DFT results

PBEsol on r2SCAN geometries gives Ta impurity in cubic NiAl intermetallic (space group Pm-3m) (chemical potentials bounded by the elemental phases or spontaneous vacancy formation, competing compounds not considered) (remark: the same calculation in r2SCAN missed its lab check; this route is in doubt) an activation energy for Ni-vacancy-mediated diffusion at equilibrium under Ni-rich conditions, referenced to the most stable site of 6.61 eV, a Ni-rich equilibrium activation enthalpy of diffusion via V_Al, with its most stable site as the zero of energy of 2.64 eV, an Al-rich equilibrium activation enthalpy of diffusion via V_Ni, with its most stable site as the zero of energy of 3.26 eV and an activation energy for Al-vacancy-mediated diffusion at equilibrium under Al-rich conditions, referenced to the most stable site of 3.76 eV.